formula, space group, case, method, remark, result, experimental value
rutile SnO2, P42/mnm, "(001) surface, 8.0 Å film", PBEsol, -, electron affinity χ 5.92 eV, SnO2 (P42/mnm): electron affinity = 4.8 eV
rhombohedral ordered Cd0.25Zn0.75S0.25Se0.75, R3m, "V_Cd^{×} center, 32-atom host supercell", LDA, -, average outward breathing displacement of the defect's nearest neighbours -0.258 Å; largest host-atom relaxation distance 0.290 Å, -
trigonal VSc2N3(10-10) slab, P-3m1, 13.3 Å thick layer, PBE, -, E_surf 2.29 J/m², -
tetragonal ordered Sc0.75Al0.25N, I4/mmm, -, PET-OMat-S (machine-learned potential), -, volume per atom 10.9 Å³/atom, -
BiSb3Se6, -, sheet, PBE, -, ionisation energy 5.46 eV, -
Al2ClF5, I4/mmm, -, SevenNet-l3i5 (machine-learned potential), doubtful: the cell and its end members may not have kept one structure, energy relative to the composition-weighted average of AlF3 and AlCl3 in their Pm-3m forms 84.45 meV/atom, -
zinc-blende BP, F-43m, "Zn substituting for B, 1 in 27", PBEsol, -, calculated maximum gap around the Fermi energy 0.764 eV; calculated energy gap between occupied and unoccupied states 0.000 eV, undoped BP (F-43m): band gap = 2.1 eV (indirect)
orthorhombic tantala (Ta2O5), Cmmm, "Ti_Ta center, +0.8% (001) epitaxial strain, dopant fraction 1/12", r2SCAN, -, substitution energy E_sub 2.16 eV, -